Crystal & Space group & Case & Method & Result \\
\hline
KRhTe$_{2}$ (10$\bar{1}$0) & P$\bar{3}$m1, no. 164 & 7.1 Å film & PBEsol+DMFT & largest long-lived d-shell local moment in the paramagnetic state 0.079 Bohr magnetons; largest instantaneous d-shell magnetic moment 1.153 Bohr magnetons \\
Ti3Cr2C2N3 & R-3m & - & PBEsol+DMFT & largest long-lived d-shell local moment in the paramagnetic state 1.986 Bohr magnetons; largest instantaneous d-shell magnetic moment 2.575 Bohr magnetons \\
Fe$_{5}$Al$_{8}$ & I$\bar{4}$3m, no. 217 & - & PBEsol+DMFT & largest long-lived d-shell local moment in the paramagnetic state 1.315 Bohr magnetons; largest instantaneous d-shell magnetic moment 2.055 Bohr magnetons \\
delafossite PdCoO$_{2}$ & R$\bar{3}$m, no. 166 & platinum-on-palladium substitution, 25% Pt & PBEsol+DMFT & largest long-lived d-shell local moment in the paramagnetic state 0.063 Bohr magnetons; largest instantaneous d-shell magnetic moment 1.035 Bohr magnetons \\
Mn$_{2}$Cr$_{3}$AlSe$_{8}$ & R$\bar{3}$m, no. 166 & - & PBEsol+DMFT & largest long-lived d-shell local moment in the paramagnetic state 4.771 Bohr magnetons; largest instantaneous d-shell magnetic moment 4.797 Bohr magnetons \\
Mg$_{2}$Rh$_{6}$C & Fm$\bar{3}$m, no. 225 & - & PBEsol+DMFT & largest long-lived d-shell local moment in the paramagnetic state 0.078 Bohr magnetons; largest instantaneous d-shell magnetic moment 1.233 Bohr magnetons; QP mass enhancement 1.167 \\
CaPtPdGa$_{2}$ & P4/nmm, no. 129 & neutral gallium on the calcium site, 30-atom cell & PBEsol+DMFT & largest long-lived d-shell local moment in the paramagnetic state 0.005 Bohr magnetons; largest instantaneous d-shell magnetic moment 0.698 Bohr magnetons \\
ScMnCo2C & P2/m & neutral Co vacancy, 30-atom cell & PBEsol+DMFT & largest long-lived d-shell local moment in the paramagnetic state 1.435 Bohr magnetons; largest instantaneous d-shell magnetic moment 2.284 Bohr magnetons \\
Cs2NiP2S6 & P21/c & neutral P-on-Ni antisite, 44-atom cell & PBEsol+DMFT & largest long-lived d-shell local moment in the paramagnetic state 1.836 Bohr magnetons; largest instantaneous d-shell magnetic moment 1.893 Bohr magnetons \\
Sb$_{2}$CrS$_{6}$ & C2/m, no. 12 & atomically thin sheet, 2 layers & PBEsol+DMFT & largest long-lived d-shell local moment in the paramagnetic state 2.855 Bohr magnetons; largest instantaneous d-shell magnetic moment 3.141 Bohr magnetons \\
scheelite-type CaMoO4 & I41/a & Si substituting for O, 1 in 16 & PBEsol+DMFT & largest long-lived d-shell local moment in the paramagnetic state 0.846 Bohr magnetons; largest instantaneous d-shell magnetic moment 1.696 Bohr magnetons \\
Ti$_{2}$V$_{3}$Cu & R$\bar{3}$m, no. 166 & - & PBEsol+DMFT & largest long-lived d-shell local moment in the paramagnetic state 0.239 Bohr magnetons; largest instantaneous d-shell magnetic moment 1.930 Bohr magnetons; QP mass enhancement 1.287 \\
quaternary Heusler CrFeCoGe (110) & F$\bar{4}$3m, no. 216 & 4.0 Å film & PBEsol+DMFT & largest long-lived d-shell local moment in the paramagnetic state 2.632 Bohr magnetons; largest instantaneous d-shell magnetic moment 3.167 Bohr magnetons \\
MnFe3 & P4/mmm & (110) surface, 5.9 Å film & PBEsol+DMFT & largest long-lived d-shell local moment in the paramagnetic state 2.890 Bohr magnetons; largest instantaneous d-shell magnetic moment 3.254 Bohr magnetons \\
Ta2Si & I4/mcm & Mo substituting for Si, 1 in 8 & PBEsol+DMFT & largest long-lived d-shell local moment in the paramagnetic state 0.053 Bohr magnetons; largest instantaneous d-shell magnetic moment 1.705 Bohr magnetons \\
CoPt$_{3}$Ni$_{2}$Cu$_{2}$Al$_{8}$ & I4mm, no. 107 & - & PBEsol+DMFT & largest long-lived d-shell local moment in the paramagnetic state 0.597 Bohr magnetons; largest instantaneous d-shell magnetic moment 1.422 Bohr magnetons; QP mass enhancement 1.506 \\
Nb5Si2P & Fmmm & neutral P-on-Si antisite, 32-atom cell & PBEsol+DMFT & largest long-lived d-shell local moment in the paramagnetic state 0.111 Bohr magnetons; largest instantaneous d-shell magnetic moment 1.722 Bohr magnetons \\